Formula; Space group; Case; Method; Remark; Result
trigonal tristrontium dibismuthide; P-3m1; -; HSE12s; -; calculated lowest direct bandgap 0.637 eV
trigonal Co3Ag2Cu3; P3m1; -; HSE12s; doubtful: the cell isn't fully relaxed; calculated band gap E_g 0.00 eV
Ca2CdBi2; Cmc21; -; r2SCAN meta-GGA; -; cell volume per atom 31.5 Å3/atom
PSeCl; P3m1; -; PET-OMat-S+D3(BJ) (machine-learned potential); -; "C44 8.84 GPa; polycrystalline Poisson's ratio ν (Hill average) 0.256"
tetragonal LaPd2GeSi; I4mm; -; DFT (PBEsol); without LO-TO splitting; highest phonon wavenumber at q = 0 (without LO–TO splitting) 326 cm-1
trigonal HfTaNb; P3m1; -; PET-OMat-S (machine-learned potential); -; "Hill shear modulus 41.11 GPa; polycrystalline Young's modulus (Hill) 112.3 GPa; C11 199.1 GPa; C12 132.7 GPa; C13 98.47 GPa; C33 204.6 GPa"
tetragonal TiNbRu6; P4/mmm; -; HSE06 hybrid DFT; -; calculated band gap E_g 0.00 eV
CuBi2MnO6; C2/m; -; r2SCAN meta-GGA; "not the ground state; without LO-TO splitting"; highest phonon wavenumber at q = 0 (without LO–TO splitting) 646 cm-1
tetragonal Ti4RuPd; P4/mmm; -; HSE06 hybrid DFT; -; lowest zone-center optical phonon frequency (negative if imaginary) 105.7 cm-1
tetragonal VIr2Zn; P4/mmm; at 2 gigapascals; r2SCAN meta-GGA; -; lowest zone-center optical phonon frequency (negative if imaginary) 87.62 cm-1
rhombohedral LuTl2InCl6; R3; -; DFT (PBEsol); -; "hole effective mass (harmonic mean over directions) 0.909 m_0; Hill shear modulus 3.92 GPa; polycrystalline Young's modulus (Hill) 10.91 GPa; C11 29.71 GPa; C12 23.07 GPa"
Hf2TiSiC4; P3m1; -; HSE06 hybrid DFT; -; cell volume per atom 13.7 Å3/atom
hexagonal Al2InP3; P6_322; -; DFT-LDA; -; cell volume per atom 17.3 Å3/atom
trigonal CdHgBe4S6; P3m1; -; HSE06 hybrid DFT; -; E_form -0.82 eV atom⁻¹
Ti4As4TeSe3; C2; -; DFT (PBEsol); doubtful: it relaxed to a cell whose proportions differ from the given one's by over 8%; "speed of sound (longitudinal, polycrystalline) 5.608 km/s; polycrystalline shear wave velocity 3.383 km/s; elastic-constant Debye temperature T_D 425.5 K"
tetragonal CaLa2Zn; P4/mmm; -; r2SCAN meta-GGA; -; "density of states within about 0.2 eV of the Fermi energy 1.075 states/eV per atom; directionally averaged bare plasma frequency 2.891 eV; basal-plane Drude plasma energy ħω_p 2.901 eV; ħω_p,c 2.870 eV; orientationally averaged ρλ figure of merit 20.72 10⁻¹⁶ Ω m²; in-plane ρλ product 21.18 10⁻¹⁶ Ω m²"
rhombohedral Sc2CF2; R-3m; +2.25% biaxial strain parallel to (0001); PET-MAD-S 1.6+D3(BJ) (machine-learned potential); -; cell volume per atom 13.3 Å3/atom
trigonal Hf2PtS6; P-3m1; -; DFT-LDA; -; calculated band gap E_g 0.64 eV
NaIn3P2Te2; P-4m2; -2% biaxial strain in the (001) plane; CHGNet 0.3.0+D3(BJ) (machine-learned potential); -; "E_strain 0.823 meV per atom; mean in-plane stress (negative in compression) -0.190 GPa"
Ti6GaN; R-3; -; r2SCAN meta-GGA; -; "unit-cell parameter a 7.781 angstrom; lattice parameter c 6.948 angstrom; crystallographic density D_x 5.072 g/cm³; ⟨d_NN⟩ 2.152 angstrom"
rhombohedral CaPd2Sn; R-3m; -; HSE06 hybrid DFT; -; lowest zone-center optical phonon frequency (negative if imaginary) 81.96 cm-1
InAl2As2Bi; Pm; -; SOGGA11; without LO-TO splitting; highest phonon wavenumber at q = 0 (without LO–TO splitting) 365 cm-1
InAsO4; I41/a; -; DFT-LDA; -; calculated band gap E_g 1.65 eV
cubic Ca3InO; Pm-3m; at 4 gigapascals; HSE06 hybrid DFT; -; density of states within about 0.2 eV of the Fermi energy 0.537 states/eV per atom
cubic CaZn2In; Fm-3m; -; r2SCAN meta-GGA; -; calculated band gap E_g 0.00 eV
orthorhombic Sr2PdPtAg2Ge4; C222; -; vdW-DF3-opt1; -; density of states within about 0.4 eV of the Fermi energy 0.457 states/eV per atom
tetragonal copper gallium oxide; I-42d; -; PET-OMAD-S (machine-learned potential); -; lowest zone-center optical phonon frequency (negative if imaginary) -42.90 cm-1
orthorhombic Al3BP3As; Pmm2; -1.5% biaxial strain parallel to (001); GFN1-xTB (tight binding); -; "E_strain 3.251 meV per atom; mean in-plane stress (negative in compression) -1.880 GPa"
Sr2MgP2; Cmc21; -; DFT-LDA; -; cell volume per atom 25.5 Å3/atom
tetragonal BaRhCoAs2; I-4m2; -; PET-OMat-S (machine-learned potential); without LO-TO splitting; highest phonon wavenumber at q = 0 (without LO–TO splitting) 257 cm-1
Ti2Co; I4/mmm; -; DFT (PBEsol); -; magnetic moment per atom 0.07 μB per atom
monoclinic La3NOS2; C2/m; sheared by +1.5% between the [100] and [010] axes; DFT (PBEsol); -; "lowest zone-center optical phonon frequency (negative if imaginary) 62.71 cm-1; ε_∞ (isotropic average) 6.353; direction-averaged n(0) 2.521"